- rutile SnO2, Ru incorporated on the Sn sublattice, charge +1, spin 3/2, about D2h symmetry, nucleus: Sn with 6 O at 2.04 to 2.12 Å, 3.2 Å from the atom with the most spin, mean of 2 alike: PBEsol on HSE06 geometries (remark: the isotropic part lacks core polarization) isotropic ¹¹⁹Sn hyperfine coupling a -195 MHz, axial ¹¹⁹Sn hyperfine coupling b (A∥ = a + 2b) -6.69 MHz